Task: estimate the DFT (r2SCAN) result for the (10-10) surface of 4H-SiC [P6_3mc, hexagonal] (5.4-Å-thick slab passivated with hydrogen).
Answer: distance between the slab's top and bottom atomic planes, not counting H 4.405 Å and minimum pair distance r_min (H atoms omitted) 1.871 Å

Task: estimate the DFT (r2SCAN) result for the (10-10) surface of ordered Sn0.5Ge0.5 [P6_3mc, hexagonal] (7.5-Å-thick slab passivated with hydrogen).
Answer: distance between the slab's top and bottom atomic planes, not counting H 4.908 Å and minimum pair distance r_min (H atoms omitted) 2.632 Å

Q: What does DFT (PBEsol) give for the (10-10) surface of hexagonal diamond Sn [P63/mmc] (4.0 Å film, hydrogen-capped)?
A: The distance between the slab's top and bottom atomic planes, not counting H is 1.232 Å and the minimum pair distance r_min (H atoms omitted) is 2.792 Å.

Task: estimate the DFT (PBE) result for the (110) surface of diamond (C) (6.3-Å-thick slab passivated with hydrogen).
Answer: distance between the slab's top and bottom atomic planes, not counting H 5.000 Å and minimum pair distance r_min (H atoms omitted) 1.525 Å

Task: estimate the DFT (PBEsol) result for the (11-20) surface of ordered Si0.5Ge0.5 [R-3m, rhombohedral] (7.9-Å-thick slab passivated with hydrogen).
Answer: distance between the slab's top and bottom atomic planes, not counting H 5.957 Å and minimum pair distance r_min (H atoms omitted) 2.354 Å

Q: What does DFT (PBE) give for the (110) surface of diamond cubic Si (9.7-Å-thick slab passivated with hydrogen)?
A: The distance between the slab's top and bottom atomic planes, not counting H is 7.687 Å and the minimum pair distance r_min (H atoms omitted) is 2.353 Å.

Task: estimate the DFT (PBE) result for the (0001) surface of hexagonal-diamond Ge [P63/mmc] (13.4 Å film, hydrogen-capped).
Answer: distance between the slab's top and bottom atomic planes, not counting H 10.75 Å and minimum pair distance r_min (H atoms omitted) 2.476 Å

Q: What does DFT (PBE) give for the (100) surface of SnSi [Pmma] (10.5 Å film, hydrogen-capped)?
A: The distance between the slab's top and bottom atomic planes, not counting H is 8.637 Å and the minimum pair distance r_min (H atoms omitted) is 2.369 Å.

Q: What does DFT (PBEsol) give for the (010) surface of ordered Ge0.25Si0.75 [Imm2, orthorhombic] (6.4-Å-thick slab passivated with hydrogen)?
A: The distance between the slab's top and bottom atomic planes, not counting H is 3.946 Å and the minimum pair distance r_min (H atoms omitted) is 2.338 Å.